First-principles data

formula	symmetry	case	functional	density of electronic states g(E) within roughly 0.4 eV on either side of the Fermi level [states/eV per atom]
zirconium monotelluride (ZrTe)	P-6m2, No. 187	S incorporated on the Te sublattice, 1 of 18 replaced	rMS-RPBEl	0.251